DFT results

crystal & symmetry & theory & compression modulus [GPa] \\
\hline
Be$_5$Co & P-3m1, #164 & r2SCAN & 145 \\